Cu0.625Ag0.375InSe2 in I-42d, random alloy | HSE06 | calculated Eg: 0.8 eV
Zn0.109Cd0.891S in F-43m, random alloy | HSE06 | calculated Eg: 2.2 eV
InSiO3 in P-31m | r²SCAN | calculated Eg: 3.6 eV
Ag0.033Sr0.967O in Fm-3m, random alloy | HSE06 | calculated Eg: 1.1 eV